DFT results

Formula; Symmetry; Theory; Result
WRh4Pt7; P-1; r2SCAN meta-GGA; "main component Vzz of the EFG tensor at W 3.96 ×10²¹ V/m²; ηQ(W) 0.51"
monoclinic C6H16Br4Cu2N2; P21/c; r²SCAN+rVV10; "main component Vzz of the EFG tensor at N -1.76 ×10²¹ V/m²; ηQ(N) 0.86; N quadrupolar coupling magnitude 0.869 MHz; position of the highest-frequency peak in the nitrogen NQR spectrum 0.838 MHz; main component Vzz of the EFG tensor at Cu 1.61 ×10²¹ V/m²; ηQ(Cu) 0.68"
θ-CuGa2; P4/mmm; r2SCAN meta-GGA; "main component Vzz of the EFG tensor at Cu 0.03 ×10²¹ V/m²; main component Vzz of the EFG tensor at Ga -5.04 ×10²¹ V/m²; ηQ(Ga) 0.00; Ga quadrupolar coupling magnitude 20.8 MHz; position of the highest-frequency peak in the gallium NQR spectrum 10.4 MHz"
tetragonal Ca2Ag4GaAl3; P-4m2; r2SCAN meta-GGA; "main component Vzz of the EFG tensor at Ca 1.05 ×10²¹ V/m²; ηQ(Ca) 0.28; Ca quadrupolar coupling magnitude 1.04 MHz; position of the highest-frequency peak in the calcium NQR spectrum 0.220 MHz; main component Vzz of the EFG tensor at Ga -2.03 ×10²¹ V/m²; ηQ(Ga) 0.00"
orthorhombic HfCoB4; Pbam; r2SCAN meta-GGA; "main component Vzz of the EFG tensor at Hf 3.96 ×10²¹ V/m²; ηQ(Hf) 0.51; Hf quadrupolar coupling magnitude 323 MHz; position of the highest-frequency peak in the hafnium NQR spectrum 67.3 MHz; main component Vzz of the EFG tensor at Co 3.53 ×10²¹ V/m²; ηQ(Co) 0.86"
monoclinic Ca2CuSn2; C2/m; r2SCAN meta-GGA; "main component Vzz of the EFG tensor at Cu 2.10 ×10²¹ V/m²; ηQ(Cu) 0.41; Cu quadrupolar coupling magnitude 11.2 MHz; position of the highest-frequency peak in the copper NQR spectrum 5.75 MHz"
Sr3CrAs3; Cmce; r²SCAN+rVV10; "main component Vzz of the EFG tensor at Cr 0.20 ×10²¹ V/m²; ηQ(Cr) 0.60; Cr quadrupolar coupling magnitude 0.741 MHz; position of the highest-frequency peak in the chromium NQR spectrum 0.392 MHz"
TlMn2O4; C2/c; r²SCAN+U; "main component Vzz of the EFG tensor at Tl 3.09 ×10²¹ V/m²; ηQ(Tl) 0.30"
tetragonal VCu4Au5; P4/mmm; r2SCAN meta-GGA; "main component Vzz of the EFG tensor at V -0.58 ×10²¹ V/m²; ηQ(V) 0.00; V quadrupolar coupling magnitude 0.726 MHz; position of the highest-frequency peak in the vanadium NQR spectrum 0.156 MHz"
trigonal Ti10GaSb6; P-31m; r2SCAN meta-GGA; "main component Vzz of the EFG tensor at Ga -3.64 ×10²¹ V/m²; ηQ(Ga) 0.00; Ga quadrupolar coupling magnitude 15.1 MHz; position of the highest-frequency peak in the gallium NQR spectrum 7.53 MHz; main component Vzz of the EFG tensor at Sb 9.34 ×10²¹ V/m²; ηQ(Sb) 0.75"
Ca2NiPdN; P4/mmm; r2SCAN meta-GGA; "main component Vzz of the EFG tensor at Ca -4.52 ×10²¹ V/m²; ηQ(Ca) 0.35; Ca quadrupolar coupling magnitude 4.46 MHz; position of the highest-frequency peak in the calcium NQR spectrum 0.945 MHz; main component Vzz of the EFG tensor at Ni -3.12 ×10²¹ V/m²; ηQ(Ni) 0.00"
rhombohedral Mg4Pd3Ag; R-3m; r2SCAN meta-GGA; "main component Vzz of the EFG tensor at Ag 0.51 ×10²¹ V/m²; ηQ(Ag) 0.00"
tetragonal Cu6ZnFe2Sn3S12; I-4; r2SCAN meta-GGA; "main component Vzz of the EFG tensor at Zn -0.31 ×10²¹ V/m²; ηQ(Zn) 0.00; Zn quadrupolar coupling magnitude 0.900 MHz; position of the highest-frequency peak in the zinc NQR spectrum 0.270 MHz; main component Vzz of the EFG tensor at Fe 13.6 ×10²¹ V/m²; ηQ(Fe) 0.05"
trigonal Zn4Ta2O9; P-3c1; r2SCAN meta-GGA; "main component Vzz of the EFG tensor at Ta 15.8 ×10²¹ V/m²; ηQ(Ta) 0.00; Ta quadrupolar coupling magnitude 1207 MHz; position of the highest-frequency peak in the tantalum NQR spectrum 259 MHz"
trigonal BaMgGa2Al2; P-3m1; r2SCAN meta-GGA; "main component Vzz of the EFG tensor at Ba -3.65 ×10²¹ V/m²; ηQ(Ba) 0.00; Ba quadrupolar coupling magnitude 20.8 MHz; position of the highest-frequency peak in the barium NQR spectrum 10.4 MHz; main component Vzz of the EFG tensor at Mg 0.07 ×10²¹ V/m²; ηQ(Mg) 0.00"
orthorhombic Sc4SnSiN; Cmcm; r2SCAN meta-GGA; "main component Vzz of the EFG tensor at Sn -4.05 ×10²¹ V/m²; ηQ(Sn) 0.23; main component Vzz of the EFG tensor at Si -1.28 ×10²¹ V/m²; ηQ(Si) 0.09; main component Vzz of the EFG tensor at N 2.55 ×10²¹ V/m²; ηQ(N) 0.00"
tetragonal Au4InBiSb2; I4/mmm; r2SCAN meta-GGA; "main component Vzz of the EFG tensor at In -4.14 ×10²¹ V/m²; ηQ(In) 0.00; In quadrupolar coupling magnitude 77.4 MHz; position of the highest-frequency peak in the indium NQR spectrum 12.9 MHz; main component Vzz of the EFG tensor at Bi 17.9 ×10²¹ V/m²; ηQ(Bi) 0.00"
tetragonal BaYNiO4; I4mm; r²SCAN+U; "main component Vzz of the EFG tensor at Ni 2.86 ×10²¹ V/m²; ηQ(Ni) 0.00; Ni quadrupolar coupling magnitude 11.2 MHz; position of the highest-frequency peak in the nickel NQR spectrum 5.61 MHz"
TiO(SeO4); Pnma; r2SCAN meta-GGA; "main component Vzz of the EFG tensor at Ti 3.94 ×10²¹ V/m²; ηQ(Ti) 0.76; Ti quadrupolar coupling magnitude 23.5 MHz; position of the highest-frequency peak in the titanium NQR spectrum 4.73 MHz; main component Vzz of the EFG tensor at Se 1.33 ×10²¹ V/m²; ηQ(Se) 0.08"
tetragonal ScPd14Cu; P4/mmm; r2SCAN meta-GGA; "main component Vzz of the EFG tensor at Sc -0.47 ×10²¹ V/m²; ηQ(Sc) 0.00; Sc quadrupolar coupling magnitude 2.51 MHz; position of the highest-frequency peak in the scandium NQR spectrum 0.537 MHz; main component Vzz of the EFG tensor at Cu 0.64 ×10²¹ V/m²; ηQ(Cu) 0.00"
orthorhombic La2Ga5Al; Amm2; r2SCAN meta-GGA; "main component Vzz of the EFG tensor at Al -0.41 ×10²¹ V/m²; ηQ(Al) 0.20; Al quadrupolar coupling magnitude 1.44 MHz; position of the highest-frequency peak in the aluminum NQR spectrum 0.429 MHz"
orthorhombic yttrium metaphosphate; C2221; r2SCAN meta-GGA; "main component Vzz of the EFG tensor at Y -6.65 ×10²¹ V/m²; ηQ(Y) 0.73"
tetragonal SrYSe2F; P4/nmm; r2SCAN meta-GGA; "main component Vzz of the EFG tensor at F 0.51 ×10²¹ V/m²; ηQ(F) 0.00"
tetragonal La2TiZnAs2O2; P-4m2; r2SCAN meta-GGA; "main component Vzz of the EFG tensor at La 6.07 ×10²¹ V/m²; ηQ(La) 0.23; La quadrupolar coupling magnitude 30.2 MHz; position of the highest-frequency peak in the lanthanum NQR spectrum 6.44 MHz; main component Vzz of the EFG tensor at Zn 2.97 ×10²¹ V/m²; ηQ(Zn) 0.01"